Calculated properties

r2SCAN predicts that ScCu2Si (Cmcm) has a bare Drude plasma energy of 4.40 eV, a lowest principal unscreened plasma frequency of 3.65 eV, a lowest plasmon frequency of 16.11 eV, an αs (opaque sample) of 46 %, a light transmittance τv of a 10 nm layer of 22 % and a hyperbolic window width of 0.00 eV.
r2SCAN gives ordered RhSb0.5As0.5 (Pmn21) an imaginary part of the interband dielectric function at 0.5 eV of 40, an imaginary part of the interband dielectric function at 0.75 eV of 30, an imaginary part of the interband dielectric function at 1 eV of 20, an imaginary part of the interband dielectric function at 1.25 eV of 23, an imaginary part of the interband dielectric function at 1.5 eV of 20 and an imaginary part of the interband dielectric function at 2 eV of 22.
r2SCAN predicts that the Ho-Ir compound Ho5Ir2 (C2/c) (remark: metallic, and in good metals electrons carry most of the heat) has a Pugh's ratio B/G of 2.98, a longitudinal sound velocity of 3.11 km s⁻¹, a S-wave velocity VS of 1.50 km s⁻¹, a Debye-averaged speed of sound of 1.69 km s⁻¹, a Debye temperature θD of 171 K and a minimal lattice thermal conductivity (k_min) of 0.39 W/(m K).
r2SCAN gives KLiCu2Te2 (C2/m) an energy above the ground-state hull of 28 meV atom⁻¹, a cohesive energy per atom of 3.12 eV atom⁻¹, a volumetric mass density of 4.85 g/cm3 and a spin-orbit-corrected formation energy per atom of -0.656 eV atom⁻¹.